DFT results

According to MS2, tetragonal ScGaAl2N4 (scandium gallium aluminum nitride) (P4mm) has a formation energy of -1.12 eV atom⁻¹.
According to r²SCAN, Nb2InC MAX phase (P63/mmc) has a formation energy of -0.55 eV atom⁻¹.
At the r²SCAN level, rhombohedral Zr2NbB6 (zirconium niobium boride) (R-3m) (remark: doubtful: it includes the strain energy of another functional's geometry) shows a formation energy of -0.96 eV atom⁻¹.
According to SevenNet-l3i5 (machine-learned potential), rhombohedral NaHF2 (sodium hydrogen fluoride) (R-3m) has a formation energy of -2.28 eV atom⁻¹. Measurements on it find a formation enthalpy of -915.1 kJ/mol, or -2.371 eV/atom (298 K).
According to r2SCAN+SOC, TaNbC2 (P4/mmm) has a formation energy of -0.72 eV atom⁻¹.
At the AM05 level, cubic Ni3Si (trinickel silicide) (Pm-3m) shows a formation energy of -0.55 eV atom⁻¹. Experimentally, it has a formation enthalpy of -149.1 kJ/mol (298 K).
According to GGA-PBE, trigonal GaAlPSb (P3m1) has a formation energy of -0.28 eV atom⁻¹.
At the PET-OMAD-S (machine-learned potential) level, tetragonal Al2ScInN4 (aluminum scandium indium nitride) (P4mm) shows a formation energy of -1.04 eV atom⁻¹.